Computed values

r²SCAN gives N8 Re2 Zn5 (P-42m) a shear modulus of 53 GPa and a Young's modulus of 139 GPa.
r2SCAN+rVV10 gives Er1 S3 Tl1 Zn1 (Cmcm) a shear modulus of 19 GPa and a Young's modulus of 49 GPa.
r²SCAN gives Ca2 O10 Pb1 Si2 Sn1 (P-1) a shear modulus of 62 GPa and a Young's modulus of 159 GPa.
r2SCAN+U gives FeV2O4 (Fd-3m) a shear modulus of 57 GPa and a Young's modulus of 155 GPa.
r²SCAN gives In2 N9 Zr8 (P-6m2) a shear modulus of 86 GPa and a Young's modulus of 218 GPa.
r²SCAN gives Sr11Ta3O18 (P-3) a shear modulus of 50 GPa and a Young's modulus of 129 GPa.
r2SCAN+rVV10 predicts that Pd5BiS2 (I4/mmm) has a shear modulus of 19 GPa and a Young's modulus of 51 GPa.
r2SCAN+rVV10 gives Mo2Sb2O11 (R32) a shear modulus of 28 GPa and a Young's modulus of 67 GPa.